DFT results

According to DFT (r2SCAN), the C54 TiSi₂ (011) twin boundary with Ni substituting for Si (areal solute density 0.88 atoms/nm², lattice parameters ordered a < b < c) (remark: not checked against measurements) has a segregation energy at the most favourable site relative to the corresponding bulk TiSi₂ site, negative if bound of -0.55 eV.